First-principles data

With rev-vdW-DF2, we obtain for a single Pt_Ti substitution 2.2 Å below the (100) surface of TiN (remark: run without spin, though it may be magnetic) a vertical position of Pt above the clean surface's outermost atoms of -1.44 Å, an off-site displacement of Pt of 0.76 Å, a r(Pt–nearest N) of 2.02 Å, a r(Pt–nearest Ti) of 2.54 Å, a Pt Bader charge of 0.04 e and a greatest distance moved by a host atom of 0.58 Å.

Calculations on one Pt atom filling a single Zr vacancy 4.6 Å beneath the Si-terminated (021) facet of ZrSi2 (axes labelled so that c < a < b, relaxed Pt sits off its lattice site) with rev-vdW-DF2 yield a vertical position of Pt above the clean surface's outermost atoms of -3.79 Å, an off-site displacement of Pt of 0.99 Å, a r(Pt–nearest Si) of 2.41 Å, a Pt Bader charge of -1.29 e and a greatest distance moved by a host atom of 0.47 Å.